Computed values

Task: estimate the r2SCAN result for HfTiN2 (R-3m).
Answer: density of states within about 0.2 eV of the Fermi level 0.392 states/eV per atom and mean Fermi velocity 6.504 10⁵ m/s

Q: What does HSE06 give for a (100)-oriented Cu₄MnPd₄ surface (I4/mmm, tetragonal) (d_slab = 7.9 Å)?
A: The density of states within about 0.2 eV of the Fermi level is 0.258 states/eV per atom, the spin polarisation near the Fermi level is -14.32 % and the largest spin moment on one atom is 4.313 μB.